Calculated properties

InGaZnO4 (amorphous, quench rate = 3 K/ps), Zn atom (bonded to 4 O; 3.78 Å from the defect) at interstitial H (charge -1; as H on metal; nearest metals Zn at 1.7 Å, In at 2.0 Å, Ga at 2.4 Å, Zn at 3.0 Å and Ga at 3.1 Å) | r2SCAN (remark: such values missed their lab check; a learned potential made the glass; usually not the lowest form at this charge) | quadrupole coupling C_Q of ⁶⁷Zn 45.4 MHz | field-gradient asymmetry η 0.46